Calculations on an O atom (neighbours Zn at 1.88 Å (which has 3 O), In at 2.10 Å (5 O), In at 2.17 Å (4 O); 4.32 Å from the defect) at an O vacancy holding one H (charge 0; as H on metal; the missing O was bonded to 1 In, 1 Ga and 1 Zn; nearest metals Zn at 1.7 Å, In at 2.0 Å, Ga at 2.4 Å, Ga at 3.4 Å and Ga at 3.6 Å) in amorphous InGaZnO4 cooled from the melt at 3 K/ps with r²SCAN (remark: a learned potential made the glass; this form is never the stable one in HSE06) yield a net s spin on the atom (in its PAW sphere) of 0.008 electrons and a net p spin on the atom (in its PAW sphere) of 0.073 electrons. With r2SCAN+rVV10, we obtain for polar o-HfO2 with 12.5% of the cations replaced by Sc and 3.12% of the O sites left vacant as compensation ((111) film, -2% epitaxial strain, one Hf28Sc4O62 SQS supercell) a mean Bader charge of Sc of 2.12 e, a mean Bader charge of Hf of 2.72 e and a mean Bader charge of O of -1.36 e. With r2SCAN-D4//ωB97X-D3(BJ), we obtain for gaseous NClBr2 (name: dibromochloroamine) (remark: not checked against measurements) an adiabatic ionization energy of 9.07 eV, a vertical electron affinity of 1.76 eV, an adiabatic electron affinity of 2.84 eV and an anion vertical detachment energy of 3.43 eV. With PBE0-D3(BJ) on r2SCAN+rVV10 geometries, we obtain for the reaction Si-N + H2O → Si-OH + H-N of one molecule with one Si-N bond in amorphous SiBCN network in which 8% of the atoms are hydrogen (simulation cell Si28B24N54C8H10) (single representative site, r(Si–N) = 1.74 Å, 4 N on the attacked Si, 1 B + 2 Si on the leaving N, angles to the bond 116°/121°) (remark: the same calculation in r2SCAN+rVV10 missed its lab check on reaction energies; the glass is a bond-switching model; other bonds change too; this glass's gap and easiest reactions may be those of defects; the attacked bond doesn't fully break) a reaction energy (from the free gas and the empty glass, negative if favourable) of 0.59 eV.